DFT results

rhombohedral BaTiO3, Sn(Ti) | HSE06 hybrid DFT (remark: this charge state isn't settled) | minimum Sn–O interatomic distance in charge state +1 2.04 angstrom | off-center distance of the Sn dopant, charge state +1 0.13 angstrom | minimum Sn–O interatomic distance in charge state 0 2.04 angstrom | off-center distance of the Sn dopant, charge state 0 0.14 angstrom